Calculated properties

[rev-vdW-DF2] the reaction N2O* → NO* + N* on Mo(110) precovered with 10.7 CO per nm², 1.12 nm² cell (remark: the barrier may be too high, as the path starts above the reactants' lowest state): breaking N–N bond length in the transition state = 1.55 angstrom, magnitude of the imaginary frequency at the transition state in the rigid-slab approximation = 142 1/cm, Q_ads^TS (Bader, net) = -1.10 e, change in forward activation energy on including zero-point energy = -0.02 eV
[DFT-HSE06] monoclinic ZrO2, Nb_Zr-N_O, charge -1, spin 1/2, on the O site with 4 Zr at a mean 2.21 Å, about C1 symmetry, nucleus: Zr with 6 O at 2.07 to 2.31 Å and 1 N at 2.19 Å, 3.34 Å from the atom with the most spin: Voronoi atomic spin population ρ = 0.015 electrons, s-projected spin magnetization within the atom's PAW sphere = 0.002 electrons, atomic d spin population ρ_d (PAW sphere) = 0.011 electrons
[one-shot HSE06 on r²SCAN+rVV10 orbitals and geometries] a free-standing (11-20) film of 7 cation layers cut from hexagonal (P-3m1) La2O3, indexed on a 3.9 × 3.9 × 6.1 Å cell, bare (remark: not checked against measurements): surface formation energy (mean of both faces) = 1.04 J/m², relative energy with respect to bulk hexagonal P-3m1 = 384.3 meV per cation
[DD-r²SCAN] zinc-blende GaAs (F-43m), Bi on Ga's site, in its lowest form at each charge: isotropic elastic dipole in charge state +2 with the Fermi level at the VBM (positive for lattice expansion) = 9.9 eV
[DFT-HSE06] GaN, K_Ga, charge 0, spin 1, about Cs symmetry, nucleus: Ga with 4 N at 1.92 to 1.96 Å, 1.96 Å from the atom with the most spin, mean of 2 alike: ⁶⁹Ga nuclear quadrupole coupling eQV_zz/h = 19.4 MHz, quadrupolar asymmetry parameter η_Q = 0.49, Voronoi atomic spin population ρ = -0.004 electrons, s-projected spin magnetization within the atom's PAW sphere = -0.005 electrons, spin-up minus spin-down p occupation in the atom's PAW sphere = -0.012 electrons, atomic d spin population ρ_d (PAW sphere) = 0.009 electrons
[r²SCAN+rVV10] short-circuited TiN(111)/wz-ZnO(0001)/TiN(111) heterostructure with each electrode terminated by its N plane, 8 cation planes thick, rock-salt TiN strained to fit the film, single domain, planes counted from the interface that the polarization points away from (remark: not checked against measurements; an electrode reconstructed; an interface reacted): out-of-plane polar off-centering of cations relative to anions in cation plane 7 = 0.62 angstrom, out-of-plane polar off-centering of cations relative to anions in cation plane 8 = 0.66 angstrom
[DFT-r2SCAN] Ta at the [001] Σ13 (510) symmetric tilt grain boundary in fcc Cu, Cu substitutional site, 2.2 Å off the boundary plane, 1 solute/0.98 nm² (remark: this method missed its lab check): dopant or impurity segregation energy, bulk Cu substitutional site as zero (negative if trapped) = -0.31 eV
[DD-PBE0 on r²SCAN+rVV10 geometries] BaTiO3-based perovskite alloy with 6 Nd on the Ba sublattice and 6 Al on the Ti sublattice per 8 formula units, one quasi-random cell, stress-free, space group Ama2 (remark: not checked against measurements; 4f levels left out): calculated electronic band gap = 4.50 eV
[PBE0-D3(BJ)/SMD//B3LYP-D4 with no outer waters] aqueous conversion of [Cu(C5HF6O2)(H2O)4]⁺ (octahedral, doublet, ligand bound by 2 carbonyl O) to [Cu(C5HF6O2)(H2O)2]⁺ (square planar, doublet, ligand bound by 2 carbonyl O), balanced by liquid water; ligand, in any protonation state: hexafluoroacetylacetonate (remark: not checked against measurements): ΔG° at 25 °C = 10.4 kJ mol⁻¹
[DFT-r2SCAN] amorphous In-Ga-Zn oxide (In:Ga:Zn = 10:1:1), O atom (bonded to 2 In and 1 Ga; 2.85 Å from the defect) at interstitial H (charge -1; as H on metal; nearest metals In at 1.8 Å, Ga at 2.3 Å, In at 2.9 Å, In at 2.9 Å and In at 3.7 Å) (remark: such values missed their lab check; a learned potential made the glass; usually not the lowest form at this charge): ¹⁷O quadrupolar coupling constant C_Q = -4.19 MHz, η_Q = 0.26
[r²SCAN+rVV10//rev-vdW-DF2] reaction Pt(CH3)3(Cp)* → Pt(CH3)3* + (Cp)* on Si-terminated PtSi(011) (axes b < a < c) precovered with 17.7 Pt per nm², 1.58 nm² surface supercell (remark: the same calculation in rev-vdW-DF2 missed its lab check on clean surfaces' barriers; an adsorbed state may be short-lived; the barrier may be far too high, as the path may not begin at the reactant's lowest pose; the surface itself rearranges): forward activation barrier from the adsorbed reactant = 0.41 eV
[DD-r²SCAN] zircon (ZrSiO4), V_O, total magnetic moment 0 μB for q = 0 and 1 μB for q = -1 (remark: such values missed their lab check): vertical PL energy, conduction band electron captured by the defect at q = 0 = 0.29 eV, vertical absorption energy for exciting an electron from the defect at charge -1 to the conduction band = 2.05 eV, photon energy of vertical emission on hole capture at charge -1, if radiative = 5.63 eV, vertical optical transition energy for hole ionization at q = 0 = 7.39 eV